Task: estimate the r²SCAN result for Sb7AsO12 in R3m.
Answer: energy of formation -1.38 eV per atom